Calculated properties

bare Ru(0001), surface Ru atom (bonded to H and 9 Ru, and to 2 B of the adsorbate; level with the adsorbate-free surface's top heavy atom) beside reacted B2H6 (split into B2H5 (on Ru) and H (on Ru)), coverage 0.99 per nm² by r2SCAN+rVV10 (remark: other products may be lower) => r(Ru-H) 1.86 angstrom, minimum Ru–Ru bond length 2.61 angstrom, upper end of the Ru–Ru bond-length range 2.80 angstrom, shortest Ru–B bond length to the adsorbate 2.15 angstrom, maximum Ru–B bond distance to the adsorbate 2.18 angstrom